MACE-MPA-0 (machine-learned potential) predicts that tetragonal ScMn₂In₄ [I4/mmm] (remark: without LO-TO splitting) has a maximum zone-center phonon frequency (no LO-TO splitting) of 190 1/cm.
PBEsol predicts that PuOF [P4/nmm] (remark: without LO-TO splitting) has a maximum zone-center phonon frequency (no LO-TO splitting) of 449 1/cm.
MACE-MPA-0 (machine-learned potential) gives tetragonal calcium silicon nitride [P4/nmm] (remark: without LO-TO splitting) a maximum zone-center phonon frequency (no LO-TO splitting) of 884 1/cm.
PBEsol predicts that cubic Tl₂CdZnF₆ [Fm3̄m] (remark: without LO-TO splitting) has a maximum zone-center phonon frequency (no LO-TO splitting) of 492 1/cm.